First-principles data

Crystal	Theory	Remark	Bond dissociation energy at 0 K [eV]
gas-phase dissociation Si(NMe2)(OMe) → Si(NMe2) + OCH3	CCSD(T)//ωB97X-D3(BJ)	not checked against measurements	4.61
the gas-phase dissociation GaCl3(NHMe2) → GaCl3 + HNMe2	ωB97M-V//ωB97X-D3(BJ)	not checked against measurements	1.61
gas-phase dissociation TaCl4(OPh) → TaCl3(OPh) + Cl	PBE0-D3(BJ)//ωB97X-D3(BJ)	not checked against measurements	3.91
gas-phase dissociation NiCp → Ni + Cp	ωB97M-V//ωB97X-D3(BJ)	not checked against measurements	2.93
gas-phase dissociation AlMe2(NSi2H6) → AlMe2 + NSi2H6	B2GP-PLYP-D3(BJ)//ωB97X-D3(BJ)	not checked against measurements	5.03
gas-phase dissociation InCl2(NEtMe) → InCl2 + NEtMe	ωB97M-V//ωB97X-D3(BJ)	not checked against measurements	2.37
unimolecular gas-phase decomposition of SiF₂(NCO) to SiF₂ + NCO	ωB97M-V//ωB97X-D3(BJ)	not checked against measurements	2.77
unimolecular decomposition of SiF₂(OH)(g) to SiF(OH)(g) and F(g)	r2SCAN-D4//ωB97X-D3(BJ)	not checked against measurements	4.79
unimolecular decomposition of HfF₃(NH₃)(g) to HfF₂(NH₃)(g) and F(g)	ωB97M-V//ωB97X-D3(BJ)	not checked against measurements; the spin-orbit correction may lower a closed shell slightly too much	6.62
the gas-phase dissociation InH2(NHMe) → InH2 + NHMe	PBE0-D3(BJ)//ωB97X-D3(BJ)	not checked against measurements	2.82
unimolecular decomposition of Zr(SiH₃)Cl₃(g) to Zr(SiH₃)Cl₂(g) and Cl(g)	CCSD(T)//ωB97X-D3(BJ)	not checked against measurements	5.14
gas-phase dedimerization of (AlBr₃)2 to 2 AlBr₃	CCSD(T)//ωB97X-D3(BJ)	not checked against measurements	1.17